Simulation summary

At the DFT-r2SCAN level, C4 Hf1 Sc1 Ti2 (space group P2/m) shows a mean distance d_avg of the 6 nearest atoms from the C site of 2.245 Å.